DFT results

Formula	Case	Functional	Remark	Result
H3SiO4⁻ binding to [Ce(H2O)8]³⁺ in water (giving [Ce(H3SiO4)(H2O)7]²⁺ + H2O)	ligand, in any protonation state: silicate	ωB97M-V/SMD//B3LYP-D4 with 12 explicit outer waters	this method missed its lab check; the method's mean absolute error on like measurements is 1.8 log units	log K for binding at 25 °C 5.0; standard free energy of reaction (ΔG°_r, 25 °C) -28.8 kJ/mol
reaction [Ga(H2O)6]³⁺ + NH2OH ⇌ [Ga(NH2OH)(H2O)5]³⁺ + H2O in aqueous solution	ligand, in any protonation state: hydroxylamine	ωB97M-V/SMD//B3LYP-D4 with no outer waters	this method missed its lab check; the method's mean absolute error on like measurements is 8.1 log units	log K for binding at 25 °C 5.6; standard free energy of reaction (ΔG°_r, 25 °C) -31.7 kJ/mol
reaction [Ga(NH3)5(H2O)]³⁺ + NH3 ⇌ [Ga(NH3)6]³⁺ + H2O in aqueous solution	-	LC-ωPBE-D3(BJ)/SMD//B3LYP-D4 with no outer waters	the same calculation in ωB97M-V/SMD missed its lab check; the method's mean absolute error on like measurements is 8.8 log units	log K for binding at 25 °C 5.0
the aqueous equilibrium [Cr(H2O)6]³⁺ + C2H6O7P2²⁻ ⇌ [Cr(C2H6O7P2)(H2O)4]⁺ + 2 H2O	ligand, in any protonation state: 1-hydroxyethane-1,1-diphosphonate	ωB97M-V/SMD//B3LYP-D4 with 12 explicit outer waters	this method missed its lab check; the method's mean absolute error on like measurements is 1.8 log units	log K for binding at 25 °C 9.9; standard free energy of reaction (ΔG°_r, 25 °C) -56.4 kJ/mol
the aqueous equilibrium [Cu(H2O)6]²⁺ + HS⁻ ⇌ [Cu(HS)(H2O)4]⁺ + 2 H2O	ligand, in any protonation state: sulfide	ωB97M-V/SMD//B3LYP-D4 with 12 explicit outer waters	this method missed its lab check; the method's mean absolute error on like measurements is 1.8 log units	log K for binding at 25 °C 7.2; standard free energy of reaction (ΔG°_r, 25 °C) -41.2 kJ/mol
reaction of [Zn(NH3)(H2O)5]²⁺ with NH3 in water to give [Zn(NH3)2(H2O)4]²⁺ and H2O	-	PBE0-D3(BJ)/SMD//B3LYP-D4 with no outer waters	the same calculation in ωB97M-V/SMD missed its lab check; the method's mean absolute error on like measurements is 8.8 log units	log K for binding at 25 °C 4.7
complexation equilibrium [InF(H2O)5]²⁺ + F⁻ ⇌ [InF2(H2O)4]⁺ + H2O in water	-	ωB97M-V/SMD//B3LYP-D4 with 12 explicit outer waters plus a DLPNO-CCSD(T) correction found without them	the same calculation in ωB97M-V/SMD missed its lab check; the method's mean absolute error on like measurements is 2.3 log units	log K for binding at 25 °C 6.1
complexation equilibrium [Ca(H2O)8]²⁺ + H2PO4⁻ ⇌ [Ca(H2PO4)(H2O)7]⁺ + H2O in water	ligand, in any protonation state: phosphate	ωB97M-V/SMD//B3LYP-D4 with 12 explicit outer waters	this method missed its lab check; the method's mean absolute error on like measurements is 1.8 log units	log K for binding at 25 °C -0.2; standard free energy of reaction (ΔG°_r, 25 °C) 1.2 kJ/mol
reaction [Fe(NH2OH)2(H2O)4]³⁺ + NH2OH ⇌ [Fe(NH2OH)3(H2O)3]³⁺ + H2O in aqueous solution	ligand, in any protonation state: hydroxylamine	PBE0-D3(BJ)/SMD//B3LYP-D4 with no outer waters	the same calculation in ωB97M-V/SMD missed its lab check; the method's mean absolute error on like measurements is 8.8 log units	log K for binding at 25 °C 6.7
reaction of [Ni(H2O)6]²⁺ with C2H3N3 in water to give [Ni(C2H3N3)(H2O)5]²⁺ and H2O	ligand, in any protonation state: 1,2,4-triazole	PBE0-D3(BJ)/SMD//B3LYP-D4 with 12 explicit outer waters	the same calculation in ωB97M-V/SMD missed its lab check; the method's mean absolute error on like measurements is 2.2 log units	log K for binding at 25 °C 4.7
the aqueous equilibrium [Mn(H2O)6]²⁺ + C5H7O2⁻ ⇌ [Mn(C5H7O2)(H2O)4]⁺ + 2 H2O	ligand, in any protonation state: acetylacetonate	ωB97M-V/SMD//B3LYP-D4 with 12 explicit outer waters	this method missed its lab check; the method's mean absolute error on like measurements is 1.8 log units	log K for binding at 25 °C 7.4; standard free energy of reaction (ΔG°_r, 25 °C) -42.5 kJ/mol
the aqueous equilibrium [In(H2O)6]³⁺ + C5H7NO4²⁻ ⇌ [In(C5H7NO4)(H2O)3]⁺ + 3 H2O	ligand, in any protonation state: L-glutamate	r²SCAN-D4/SMD//B3LYP-D4 with 12 explicit outer waters	the same calculation in ωB97M-V/SMD missed its lab check; the method's mean absolute error on like measurements is 1.9 log units	log K for binding at 25 °C 13.6
the aqueous equilibrium [Hg(H2O)6]²⁺ + C3H3N2⁻ ⇌ [Hg(C3H4N2)(OH)(H2O)]⁺ + 4 H2O	ligand, in any protonation state: pyrazole	PBE0-D3(BJ)/SMD//B3LYP-D4 with no outer waters	the same calculation in ωB97M-V/SMD missed its lab check; the method's mean absolute error on like measurements is 8.8 log units	log K for binding at 25 °C 31.8
the aqueous equilibrium [Ga(H2O)6]³⁺ + C2H3N ⇌ [Ga(C2H3N)(H2O)5]³⁺ + H2O	ligand, in any protonation state: acetonitrile	ωB97M-V/C-PCM//B3LYP-D4 with no outer waters	the same calculation in ωB97M-V/SMD missed its lab check	log K for binding at 25 °C -1.7
the aqueous equilibrium [Co(H2O)6]²⁺ + C3H6NO2⁻ ⇌ [Co(C3H6NO2)(H2O)4]⁺ + 2 H2O	ligand, in any protonation state: L-alaninate	PBE0-D3(BJ)/SMD//B3LYP-D4 with no outer waters	the same calculation in ωB97M-V/SMD missed its lab check; the method's mean absolute error on like measurements is 8.8 log units	log K for binding at 25 °C 14.3
aqueous-phase reaction [Sn(H2O)5]²⁺ + C6H5N3 → [Sn(C6H5N3)(H2O)3]²⁺ + 2 H2O	ligand, in any protonation state: benzotriazole	PBE0-D3(BJ)/SMD//B3LYP-D4 with 12 explicit outer waters	the same calculation in ωB97M-V/SMD missed its lab check; the method's mean absolute error on like measurements is 2.2 log units	log K for binding at 25 °C -1.2
formation of the neutral complex [Sn(HPO4)(H2O)3] from [Sn(H2O)5]²⁺ and HPO4²⁻ with release of 2 H2O in aqueous solution	ligand, in any protonation state: phosphate	DLPNO-CCSD(T)/CBS//B3LYP-D4 plus ωB97M-V/SMD solvation with no outer waters	the same calculation in ωB97M-V/SMD missed its lab check; the method's mean absolute error on like measurements is 9.5 log units	log K for binding at 25 °C 22.7
complexation equilibrium [Co(HO2)(H2O)5]²⁺ + HO2⁻ ⇌ [Co(H2O2)(O2)(H2O)4]⁺ + H2O in water	ligand, in any protonation state: peroxide	LC-ωPBE-D3(BJ)/SMD//B3LYP-D4 with no outer waters	the same calculation in ωB97M-V/SMD missed its lab check; the method's mean absolute error on like measurements is 8.8 log units; a ligand is largely a radical, so the oxidation state is only formal	log K for binding at 25 °C 20.3
complexation equilibrium [CoF(H2O)5]²⁺ + F⁻ ⇌ [CoF2(H2O)4]⁺ + H2O in water	-	ωB97M-V/C-PCM//B3LYP-D4 with no outer waters	the same calculation in ωB97M-V/SMD missed its lab check	log K for binding at 25 °C 24.0
reaction [Fe(NH3)2(H2O)4]³⁺ + NH3 ⇌ [Fe(NH3)3(H2O)3]³⁺ + H2O in aqueous solution	-	r²SCAN-D4/SMD//B3LYP-D4 with no outer waters	the same calculation in ωB97M-V/SMD missed its lab check; the method's mean absolute error on like measurements is 8.8 log units	log K for binding at 25 °C 6.0
the aqueous equilibrium [Al(H2O)6]³⁺ + H3SiO4⁻ ⇌ [Al(H3SiO4)(H2O)5]²⁺ + H2O	ligand, in any protonation state: silicate	DLPNO-CCSD(T)/CBS//B3LYP-D4 plus ωB97M-V/SMD solvation with no outer waters	the same calculation in ωB97M-V/SMD missed its lab check; the method's mean absolute error on like measurements is 9.5 log units	log K for binding at 25 °C 19.6
reaction [In(NH3)2(H2O)4]³⁺ + NH3 ⇌ [In(NH3)3(H2O)3]³⁺ + H2O in aqueous solution	-	ωB97M-V/SMD//B3LYP-D4 with 12 explicit outer waters plus a DLPNO-CCSD(T) correction found without them	the same calculation in ωB97M-V/SMD missed its lab check; the method's mean absolute error on like measurements is 2.3 log units	log K for binding at 25 °C 4.2
H2PO2⁻ binding to [Al(H2O)6]³⁺ in water (giving [Al(H2PO2)(H2O)5]²⁺ + H2O)	ligand, in any protonation state: hypophosphite	PBE0-D3(BJ)/SMD//B3LYP-D4 with 12 explicit outer waters	the same calculation in ωB97M-V/SMD missed its lab check; the method's mean absolute error on like measurements is 2.2 log units	log K for binding at 25 °C 4.5
complexation equilibrium [Ni(H2O)6]²⁺ + NCS⁻ ⇌ [Ni(NCS)(H2O)5]⁺ + H2O in water	ligand, in any protonation state: thiocyanate	ωB97M-V/C-PCM//B3LYP-D4 with no outer waters	the same calculation in ωB97M-V/SMD missed its lab check	log K for binding at 25 °C 7.8
the aqueous equilibrium [VF4(H2O)2]⁻ + F⁻ ⇌ [VF5(H2O)]²⁻ + H2O	-	ωB97M-V/SMD//B3LYP-D4 with 12 explicit outer waters	this method missed its lab check; the method's mean absolute error on like measurements is 1.8 log units	log K for binding at 25 °C 1.3; standard free energy of reaction (ΔG°_r, 25 °C) -7.7 kJ/mol
[Al(H2O)6]^3+ + C6H4O2^2- = [Al(C6H4O2)(H2O)4]^+ + 2 H2O (aqueous)	ligand, in any protonation state: catecholate	ωB97M-V/SMD//B3LYP-D4 with 12 explicit outer waters plus a DLPNO-CCSD(T) correction found without them	the same calculation in ωB97M-V/SMD missed its lab check; the method's mean absolute error on like measurements is 2.3 log units	log K for binding at 25 °C 20.1
reaction [ZrCl2(H2O)6]²⁺ + Cl⁻ ⇌ [ZrCl3(H2O)4]⁺ + 2 H2O in aqueous solution	-	LC-ωPBE-D3(BJ)/SMD//B3LYP-D4 with no outer waters	the same calculation in ωB97M-V/SMD missed its lab check; the method's mean absolute error on like measurements is 8.8 log units	log K for binding at 25 °C 11.1
reaction [Zn(C2O4)(H2O)4] + C2O4²⁻ ⇌ [Zn(C2O4)2(H2O)]²⁻ + 3 H2O in aqueous solution	ligand, in any protonation state: oxalate	PBE0-D3(BJ)/SMD//B3LYP-D4 with 12 explicit outer waters	the same calculation in ωB97M-V/SMD missed its lab check; the method's mean absolute error on like measurements is 2.2 log units	log K for binding at 25 °C 5.6
the aqueous equilibrium [Fe(H2O)6]²⁺ + Cl⁻ ⇌ [FeCl(H2O)5]⁺ + H2O	-	PBE0-D3(BJ)/SMD//B3LYP-D4 with no outer waters	the same calculation in ωB97M-V/SMD missed its lab check; the method's mean absolute error on like measurements is 8.8 log units	log K for binding at 25 °C 8.2
[Sn(H2O)5]²⁺(aq) + NH2OH(aq) ⇌ [Sn(NH2OH)(H2O)5]²⁺(aq)	ligand, in any protonation state: hydroxylamine	ωB97M-V/SMD//B3LYP-D4 with no outer waters	this method missed its lab check; the method's mean absolute error on like measurements is 8.1 log units	log K for binding at 25 °C 3.3; standard free energy of reaction (ΔG°_r, 25 °C) -19.0 kJ/mol
aqueous-phase reaction [Sn(H2O)5]²⁺ + C2H8N2 → [Sn(C2H8N2)(H2O)2]²⁺ + 3 H2O	ligand, in any protonation state: ethylenediamine	PBE0-D3(BJ)/SMD//B3LYP-D4 with 12 explicit outer waters	the same calculation in ωB97M-V/SMD missed its lab check; the method's mean absolute error on like measurements is 2.2 log units; a structure keeps a stray imaginary mode	log K for binding at 25 °C 7.0
complexation equilibrium [Ga(C2H3O2)(H2O)5]²⁺ + C2H3O2⁻ ⇌ [Ga(C2H3O2)2(H2O)4]⁺ + H2O in water	ligand, in any protonation state: acetate	r²SCAN-D4/SMD//B3LYP-D4 with 12 explicit outer waters	the same calculation in ωB97M-V/SMD missed its lab check; the method's mean absolute error on like measurements is 1.9 log units; a structure keeps a stray imaginary mode	log K for binding at 25 °C 2.2